Computed values

When Ti2CoIr2AgAl2 [P-4m2] is calculated with r²SCAN, the ρλ along the worst axis is 15.5 ×10⁻¹⁶ Ω m².
When VNi6Pt5 [Immm] is calculated with r²SCAN, the computed energy gap including spin-orbit interaction is 0.00 eV.
We ran r²SCAN+rVV10 on WMoSe3S [P3m1] and found that its nearest-neighbour bond length d(Mo–S) is 2.43 Å, its nearest-neighbour bond length d(Mo–Se) is 2.52 Å and its nearest-neighbour bond length d(W–Se) is 2.52 Å.
We ran r²SCAN on Sr2MgRh3Zn4 [P-4m2] and found that its nearest-neighbour bond length d(Rh–Zn) is 2.51 Å, its nearest-neighbour bond length d(Mg–Zn) is 2.64 Å and its nearest-neighbour bond length d(Sr–Rh) is 3.19 Å.
When CaMg2Ni9 [R-3m] is calculated with r²SCAN, the Ca 3d PDOS at EF (states/eV/Ca atom) is 0.19 and the Ni 3d PDOS at EF (states/eV/Ni atom) is 0.81.
We ran r²SCAN+U on NpV2PoO8 [Cm] and found that its cell volume per atom is 14.3 Å3/atom.
We ran r²SCAN+rVV10 on LiSbPo2 [C2/c] and found that its Sb 5s PDOS at EF (states/eV/Sb atom) is 0.045, its Sb 5p PDOS at EF (states/eV/Sb atom) is 0.083 and its Po 6p PDOS at EF (states/eV/Po atom) is 0.17.
We ran r²SCAN on Y2RhPd [P4/mmm] and found that its cell volume per atom is 20.6 Å3/atom.
When AgTe2O6 [P-31m] is calculated with r²SCAN, the T_lum (film thickness 10 nm) is 87 %, the spectral extent of optical hyperbolicity is 0.55 eV and the mean imaginary dielectric constant ε₂ due to interband transitions at wavelengths of 800 to 2500 nm is 0.28.
We ran r²SCAN shifted to the HSE06 gap on Na4IrSbO6 [C2] and found that its optical absorption edge at 1 μm⁻¹ (direct transitions only) is 3.43 eV, its computed offset of the absorption onset above the band gap is 0.57 eV, its optical absorption edge at 10 μm⁻¹ (direct transitions only) is 3.88 eV, its linear absorption coefficient (direct transitions, 589 nm) is 0.00 per μm and its limiting efficiency of a 0.5-micrometre-thick solar cell based on the direct absorption spectrum is 1.7 %.
We ran r²SCAN on the 119Sn nuclear gamma resonance (NGR) spectrum of ZnSn(SO4)2 [R-3] and found that its isomer shift at Sn nuclei (CaSnO3 or SnO2 standard) is 4.68 mm/s, its Mössbauer quadrupole splitting of tin is -0.20 mm/s, its Vzz at the Sn nucleus is 2.44 ×10²¹ V/m² and its asymmetry parameter η of the Sn EFG tensor is 0.00.
We ran HSE on (NH4)2C2O4·H2O [P21212] and found that its computed bandgap energy is 5.08 eV.
We ran r²SCAN on aluminium vanadate [P63mc] and found that its hole effective mass in the ab plane is 2.6 mₑ and its mh* along c is 2.2 mₑ.
We ran r²SCAN on ScMn2SiC [Cmcm] and found that its magnitude of the Mn quadrupole coupling constant is 22.1 MHz, its highest NQR transition frequency for Mn is 5.93 MHz, its Vzz at the Si nucleus is 3.29 ×10²¹ V/m², its asymmetry parameter η of the Si EFG tensor is 0.41, its Vzz at the C nucleus is -3.21 ×10²¹ V/m² and its asymmetry parameter η of the C EFG tensor is 0.41.
We ran r²SCAN+rVV10 on LiRaP [Pnma] and found that its Vzz at the P nucleus is 2.23 ×10²¹ V/m² and its asymmetry parameter η of the P EFG tensor is 0.20.
When SrPdPtSn [R3m] is calculated with r²SCAN, the modulus of elasticity in shear is 28.8 GPa, the elastic modulus is 75.6 GPa, the ν is 0.31, the calculated density is 8.78 g cm⁻³, the bulk modulus is 61.7 GPa and the universal anisotropy is 1.4.
We ran r²SCAN+rVV10 on ordered In0.5Ga2.5As2 [R3m] and found that its Im ε_inter at ħω = 0.5 eV is 0.79, its Im ε_inter at ħω = 0.75 eV is 2.6, its Im ε_inter at ħω = 1 eV is 4.6, its Im ε_inter at ħω = 1.25 eV is 5.7, its Im ε_inter at ħω = 1.5 eV is 5.0 and its Im ε_inter at ħω = 2 eV is 6.6.
We ran r²SCAN on Mg3Ni6Si2 [Im-3m] and found that its real dielectric function ε1(633 nm) is -7.7 and its ε2 at 633 nm is 19.
When BaAu2GaSn [P4/nmm] is calculated with r²SCAN, the Bader volume averaged over Ba sites is 26.4 Å3, the Bader volume averaged over Au sites is 27.4 Å3, the Bader volume averaged over Ga sites is 17.9 Å3 and the Bader volume averaged over Sn sites is 23.8 Å3.
We ran r²SCAN+U on Ba2SrY2Cu2PtO10 [C2/m] and found that its magnitude of ms(Cu) with SOC is 0.64 μB.
When BiTe2 [C2/m] is calculated with r²SCAN+rVV10, the density of states effective mass of holes is 0.41 mₑ, the VB effective density of states at 300 K is 6.6e+18 per cm³ and the energy separation between the two highest valence bands is 0.15 eV.
When trigonal GST is calculated with r²SCAN+rVV10, the volume-specific absorption cross-section σ_abs/V of a small sphere in H₂O (400–700 nm) is 7.6 μm²/μm³ and the volume-specific absorption cross-section σ_abs/V of a small sphere in H₂O (700–1350 nm) is 1.9 μm²/μm³.
When Ba2AgAuBi2 [P-6m2] is calculated with r²SCAN+rVV10, the Im ε_inter at ħω = 3 eV is 11 and the Im ε_inter at ħω = 5 eV is 6.2.
We ran r²SCAN+rVV10 on C11H15N5OS2 [P-1] and found that its average electron effective mass is 24.00 mₑ.